Calculated properties

Q: What does DFT (r2SCAN) give for Au2LaSrP2 in P-3m1, no. 164?
A: The density is 8.267 g/cm³, the mean distance to the nearest neighbour is 2.737 Å, the lattice constant a is 4.295 Å, the lattice constant c is 8.580 Å and the mean distance from the Au site to its 3 nearest neighbours is 2.482 Å.

Task: estimate the DFT (r2SCAN) result for SnRhTiLi in F-43m, no. 216.
Answer: density 7.474 g/cm³, mean distance to the nearest neighbour 2.712 Å, lattice constant a 6.263 Å and mean distance from the Sn site to its 8 nearest neighbours 2.712 Å

Q: What does DFT (r2SCAN) give for IrLaCa in I4mm, no. 107?
A: The density is 7.095 g/cm³, the mean distance to the nearest neighbour is 2.989 Å, the lattice constant a is 3.561 Å, the lattice constant c is 13.70 Å and the mean distance from the Ir site to its 8 nearest neighbours is 3.013 Å.

Task: estimate the DFT (r2SCAN) result for RhMo2Ti3 in P4/mmm, no. 123.
Answer: density 7.916 g/cm³, mean distance to the nearest neighbour 2.707 Å, lattice constant a 3.118 Å, lattice constant c 9.460 Å and mean distance from the Rh site to its 14 nearest neighbours 2.888 Å